[r2SCAN] TaNbCo intermetallic (Fmmm, orthorhombic): Bader volume averaged over Ta sites = 16.3 Å^3, Bader volume averaged over Nb sites = 15.4 Å^3, Bader volume averaged over Co sites = 14.3 Å^3
[r2SCAN] silver bismuth oxide Ag2BiO3 (Pnn2, orthorhombic): Bader volume averaged over Ag sites = 18.9 Å^3, Bader volume averaged over Bi sites = 15.5 Å^3, Bader volume averaged over O sites = 12.7 Å^3
[r2SCAN] Hf3NbZn4 (P4/mmm): Bader volume averaged over Hf sites = 16.4 Å^3, Bader volume averaged over Nb sites = 17.3 Å^3, Bader volume averaged over Zn sites = 17.9 Å^3
[r2SCAN] cobalt niobium sulfide Co2Nb9S6 (P-62m, hexagonal): Bader volume averaged over Co sites = 16.0 Å^3, Bader volume averaged over Nb sites = 14.8 Å^3, Bader volume averaged over S sites = 22.5 Å^3
[r2SCAN] barium platinum phosphide Ba8PtP2 (C2/m, monoclinic): Bader volume averaged over Ba sites = 47.5 Å^3, Bader volume averaged over Pt sites = 48.3 Å^3, Bader volume averaged over P sites = 45.3 Å^3
[r²SCAN+rVV10] AgSn2SbTe4 (P2/m, monoclinic): Bader volume averaged over Ag sites = 21.1 Å^3, Bader volume averaged over Sn sites = 25.1 Å^3, Bader volume averaged over Sb sites = 26.2 Å^3, Bader volume averaged over Te sites = 34.6 Å^3
[r²SCAN+rVV10] cesium zinc iodide Cs3ZnI5 (Pnma, orthorhombic): Bader volume averaged over Cs sites = 40.4 Å^3, Bader volume averaged over Zn sites = 14.9 Å^3, Bader volume averaged over I sites = 54.8 Å^3
[r²SCAN+U] Li2PuF8 (I4/mmm): Bader volume averaged over Li sites = 3.4 Å^3, Bader volume averaged over Pu sites = 12.9 Å^3, Bader volume averaged over F sites = 14.0 Å^3
[r²SCAN+rVV10] MgIn2Bi intermetallic (P4/mmm, tetragonal): Bader volume averaged over Mg sites = 9.1 Å^3, Bader volume averaged over In sites = 27.8 Å^3, Bader volume averaged over Bi sites = 40.1 Å^3
[r2SCAN] yttrium rhodium iridium silicide YRhIrSi2 (I-4m2, tetragonal): Bader volume averaged over Y sites = 14.5 Å^3, Bader volume averaged over Rh sites = 18.4 Å^3, Bader volume averaged over Ir sites = 22.4 Å^3, Bader volume averaged over Si sites = 13.2 Å^3
[r2SCAN] gadolinium gold arsenide GdAuAs2 (Pnma, orthorhombic): Bader volume averaged over Gd sites = 17.1 Å^3, Bader volume averaged over Au sites = 19.9 Å^3, Bader volume averaged over As sites = 23.5 Å^3
[r²SCAN+rVV10] (N2H5)2(C2N8) (P-1): Bader volume averaged over C sites = 6.4 Å^3, Bader volume averaged over H sites = 2.7 Å^3, Bader volume averaged over N sites = 13.6 Å^3
[r2SCAN] lanthanum osmium silicide LaOsSi3 (I4mm, tetragonal): Bader volume averaged over La sites = 20.2 Å^3, Bader volume averaged over Os sites = 24.2 Å^3, Bader volume averaged over Si sites = 15.8 Å^3
[r2SCAN] M-Nb2O5: Bader volume averaged over Nb sites = 9.6 Å^3, Bader volume averaged over O sites = 15.5 Å^3
[r2SCAN] Sr6Zn5Al (Cmmm): Bader volume averaged over Sr sites = 22.0 Å^3, Bader volume averaged over Zn sites = 36.5 Å^3, Bader volume averaged over Al sites = 41.5 Å^3
[r2SCAN] LaCuAu11 intermetallic (C2/m, monoclinic): Bader volume averaged over La sites = 21.0 Å^3, Bader volume averaged over Cu sites = 11.3 Å^3, Bader volume averaged over Au sites = 19.3 Å^3
[r2SCAN] cobalt platinum sulfide CoPt2S4 (Imma, orthorhombic): Bader volume averaged over Co sites = 9.3 Å^3, Bader volume averaged over Pt sites = 18.8 Å^3, Bader volume averaged over S sites = 17.4 Å^3
[r2SCAN] L21 ScCu2Ga: Bader volume averaged over Sc sites = 10.3 Å^3, Bader volume averaged over Cu sites = 15.4 Å^3, Bader volume averaged over Ga sites = 16.5 Å^3
[r2SCAN] Mn2Pd3 (I4/mmm): Bader volume averaged over Mn sites = 11.2 Å^3, Bader volume averaged over Pd sites = 17.2 Å^3
[r2SCAN] VCo2Zn intermetallic (P4/mmm, tetragonal): Bader volume averaged over V sites = 9.4 Å^3, Bader volume averaged over Co sites = 12.9 Å^3, Bader volume averaged over Zn sites = 11.9 Å^3
[r2SCAN] Ag2Sn intermetallic (C2/m, monoclinic): Bader volume averaged over Ag sites = 18.9 Å^3, Bader volume averaged over Sn sites = 21.9 Å^3
[r2SCAN] Y2RhPtIn4 intermetallic (Amm2, orthorhombic): Bader volume averaged over Y sites = 16.7 Å^3, Bader volume averaged over Rh sites = 23.8 Å^3, Bader volume averaged over Pt sites = 26.6 Å^3, Bader volume averaged over In sites = 22.8 Å^3
[r²SCAN+U] magnesium nickel oxide Mg6NiO8 (Fm-3m, cubic): Bader volume averaged over Mg sites = 4.5 Å^3, Bader volume averaged over Ni sites = 6.6 Å^3, Bader volume averaged over O sites = 13.9 Å^3
[r2SCAN] Li3GaGeO5 (Pna21): Bader volume averaged over Li sites = 3.0 Å^3, Bader volume averaged over Ga sites = 8.7 Å^3, Bader volume averaged over Ge sites = 7.9 Å^3, Bader volume averaged over O sites = 16.1 Å^3
[r²SCAN+U+rVV10] potassium mercury manganese bromide KHgMnBr6 (P-31c, trigonal): Bader volume averaged over K sites = 22.1 Å^3, Bader volume averaged over Hg sites = 20.8 Å^3, Bader volume averaged over Mn sites = 11.2 Å^3, Bader volume averaged over Br sites = 38.6 Å^3
[r²SCAN+rVV10] CeAcN2I (P2_1/m, monoclinic): Bader volume averaged over Ce sites = 20.1 Å^3, Bader volume averaged over Ac sites = 25.8 Å^3, Bader volume averaged over N sites = 16.8 Å^3, Bader volume averaged over I sites = 49.6 Å^3
[r²SCAN+rVV10] cesium niobium bromide Cs3NbBr7 (Cm, monoclinic): Bader volume averaged over Cs sites = 39.4 Å^3, Bader volume averaged over Nb sites = 13.4 Å^3, Bader volume averaged over Br sites = 39.5 Å^3
[r2SCAN] cerium osmium phosphide CeOsP2 (R-3m, rhombohedral): Bader volume averaged over Ce sites = 18.4 Å^3, Bader volume averaged over Os sites = 17.7 Å^3, Bader volume averaged over P sites = 17.0 Å^3
[r2SCAN] Gd2GeB2O8 (Pbcn): Bader volume averaged over Gd sites = 14.1 Å^3, Bader volume averaged over Ge sites = 7.5 Å^3, Bader volume averaged over B sites = 1.2 Å^3, Bader volume averaged over O sites = 12.7 Å^3
[r2SCAN] molybdenum chromium aluminum carbide Mo4Cr2Al3C3 (C2/c, monoclinic): Bader volume averaged over Mo sites = 15.6 Å^3, Bader volume averaged over Cr sites = 11.2 Å^3, Bader volume averaged over Al sites = 13.4 Å^3, Bader volume averaged over C sites = 9.3 Å^3
[r²SCAN+rVV10] Cs6Au3I2Br (C2/m, monoclinic): Bader volume averaged over Cs sites = 41.0 Å^3, Bader volume averaged over Au sites = 52.0 Å^3, Bader volume averaged over I sites = 62.0 Å^3, Bader volume averaged over Br sites = 49.7 Å^3
[r²SCAN+U] Cr(BF4)F (C2/c, monoclinic): Bader volume averaged over Cr sites = 10.9 Å^3, Bader volume averaged over B sites = 1.0 Å^3, Bader volume averaged over F sites = 15.7 Å^3